HISS run on Ti4CoAl3 [Cm, no. 8], (010) face, t_film = 7.5 Å finished: theoretical E_gap = 0.00 eV
HSE06 run on MgMnRhPt, film, in (110) orientation,, ~9 Å thick finished: WF = 4.24 eV
r2SCAN run on Zr6RhSb2 [P31m, no. 157], neutral H interstitial defect, 27-atom host supercell finished: largest host-atom relaxation distance = 0.040 Å
r2SCAN run on Zr5Se4 [I4/m, no. 87], (110) face, t_film = 21.9 Å finished: surface energy = 0.56 J m⁻²
GFN1-xTB (tight binding) run on W3MoS3Se5 [P3m1, no. 156] (remark: doubtful: it relaxed to a cell whose proportions differ from the given one's by over 8%) finished: theoretical widest band gap in the vicinity of the Fermi level = 0.846 eV, theoretical HOMO-LUMO energy gap ΔEHL = 0.846 eV
PBEsol run on Si [Ia-3], (110) surface, 4.7 Å film, hydrogen-capped finished: ionization potential (IP) = 5.00 eV
AM05 run on TaCoCuAl [F-43m, no. 216], Ir-on-Co substitution, 1-in-8 replacement (remark: doubtful: it includes the strain energy of another functional's geometry) finished: energy of substitution = -0.60 eV
r2SCAN run on PbMn2O6 [P-31m, no. 162], (11-20) face, t_film = 9.8 Å (remark: not the ground state) finished: net magnetic moment μ = 0.56 μB per atom
HSE06 run on SrCrNiP2 [I-4m2], Co substituting for Cr, 1 in 5 finished: density of electronic states g(E) within roughly 0.4 eV on either side of the Fermi level = 0.305 states/eV per atom
PET-OMAD-S (machine-learned potential) run on IrPTe [Pca21, no. 29], S-on-P substitution, 1-in-8 replacement finished: energy of substitution = 0.67 eV
r²SCAN+D3(BJ) run on TiBr2I [Ama2, no. 40], neutral Ti vacancy defect, 32 atoms per supercell, pure elements as reference (remark: doubtful: it includes the strain energy of another functional's geometry) finished: E_form = 2.37 eV
SG4 run on Sc4In2AlN7 [C2/m, no. 12], neutral Sc-on-In antisite defect, 42-atom host supercell finished: theoretical widest band gap in the vicinity of the Fermi level = 0.834 eV, theoretical HOMO-LUMO energy gap ΔEHL = 0.834 eV
r2SCAN run on Ag2CuAu3I8 [C2] finished: V/N = 34.4 Å³/atom
r2SCAN run on Au4C6Se3S3 [P1, no. 1] finished: average electron effective mass = 0.23 mₑ
r²SCAN+D3(BJ)-ATM+SOC run on ZrBi [P213, no. 198], neutral Bi-on-Zr antisite defect, zirconium-rich, 32 atoms/cell (remark: doubtful: it includes the strain energy of another functional's geometry) finished: E_form = 3.38 eV
PBEsol run on CuAgBiO4 [P-1, no. 2] finished: V/N = 12.3 Å³/atom
PBEsol run on FeGaGe [Fddd], Sn substituting for Ge, 1 in 12 finished: energy of substitution = 0.37 eV
HSE06+D3(BJ) run on Ga2TeS [P63mc, no. 186], 2D form, 4 ML finished: theoretical E_gap = 0.29 eV
r2SCAN run on Mg2TaN3, film, in (100) orientation,, film thickness ca. 10 Å, Miller–Bravais indices {11-20} in the hexagonal parent, Zn substitution at the outermost Mg positions finished: ionization potential (IP) = 5.98 eV
r²SCAN+D3(BJ)-ATM run on TiMoSi [Pnma, no. 62], (001) face, t_film = 4.0 Å finished: WF = 4.56 eV
PBEsol run on InAlPSb [P2221] finished: formation energy = -0.18 eV/atom
r2SCAN run on C1b MnRhSb, Si-on-Sb substitution, 1-in-8 replacement finished: density of electronic states g(E) within roughly 0.4 eV on either side of the Fermi level = 0.583 states/eV per atom, spin polarization near EF = 1.23 %, total spin moment per cell = 29.4 μB, largest local spin magnetic moment μ_spin = 4.239 μB
r2SCAN run on Na2InGaSe4 [I-4, no. 82], (100) face, t_film = 6.7 Å finished: surface energy = 0.46 J m⁻²
r2SCAN run on Zr2RuGa3 [P63/mmc, no. 194] finished: a-axis lattice constant = 5.243 Å, length of lattice vector c = 8.408 Å